Computed values

| Formula | System | Theory | Remark | Effective coordination number (ECoN) of Zr | max. Zr displacement from ideal site [Å] | Average Ti–ligand bond length [Å] | Minimum bond length around Ti [Å] | Effective coordination number (ECoN) of Ti | max. Ti displacement from ideal site [Å] |
|---|---|---|---|---|---|---|---|---|---|
| perovskite SrTiO3 with 1 Ti replaced by Zr in a supercell of 4 formula units | P1 film in (111) orientation, strained -2% along both in-plane directions | r2SCAN+rVV10 | not checked against measurements; for one orientation of the dopants | 6 | 0.02 | 1.942 | 1.868 | 5.9 | 0.09 |